Simulation summary

## NiHf$_{4}$As [P4/mcc]
DFT (r2SCAN) results
V/N: 18.5 Å³/atom

## ordered Ge$_{0.125}$Si$_{0.875}$ [R$\bar{3}$m]
DFT-PBEsol results
V/N: 20.4 Å³/atom